ordered Zr0.5Ti0.5TaNb2Ge2 [#107] by AM05 (remark: doubtful: it includes the strain energy of another functional's geometry) => mixing enthalpy with respect to P4mm TiTaNb2Ge2 and P4mm ZrTaNb2Ge2 5.370 meV/atom